Calculated properties

crystal	case	functional	remark	result
2×1-reconstructed Si(100) with both atoms of each dimer terminated by one H apiece	tricarbonyl(2,3-dimethylbutadiene)ruthenium adsorbed, slab cell with a surface area of 1.18 nm²	transition-state theory on HSE06-D3(BJ)//r²SCAN+rVV10	not checked against measurements	log10 k_des (k_des in s⁻¹) for desorption of the intact molecule at 150 °C 11.1; log10 k_des (k_des in s⁻¹) for desorption of the intact molecule at 250 °C 12.4
amorphous SiO2 with 4.1 OH per nm²	MoO2Cl2 adsorbed on a full inhibitor layer of hexamethyldisilazane (bound by SiMe3(NHSiMe3) + H* → SiC3H9* + SiC3H11N; 2.8 per nm²), less one molecule per cell,, 1.45 nm² cell	transition-state theory on ωB97M-V//r²SCAN+rVV10	not checked against measurements; one patch of a glass that a learned potential made; the slab has a lower form; with estimated vibrations	log10 k_des (k_des in s⁻¹) for desorption of the intact molecule at 250 °C 12.5
bare TiN(100) slab	tricarbonyl(trimethylenemethane)ruthenium adsorbed on a full inhibitor layer of thiophene (bound by thiophene → C4H3S* + ½ H2; 3.9 per nm²), slab cell with a surface area of 1.78 nm²	transition-state theory on rev-vdW-DF2//r²SCAN+rVV10	not checked against measurements; with estimated vibrations	log10 k_des (k_des in s⁻¹) for desorption of the intact molecule at 150 °C 12.3
a-Al₂O₃ with a surface OH coverage of 7.2 per nm²	MoO2Cl2 adsorbed on a full inhibitor layer of hexafluoroacetylacetone (enol) (bound by Hhfac + OH* → C5HO2F6* + H2O; 2.7 per nm²), slab cell with a surface area of 1.11 nm²	transition-state theory on optB88-vdW//r²SCAN+rVV10	not checked against measurements; one patch of a glass that a learned potential made; the slab has a lower form; with estimated vibrations	log10 k_des (k_des in s⁻¹) for desorption of the intact molecule at 250 °C 12.2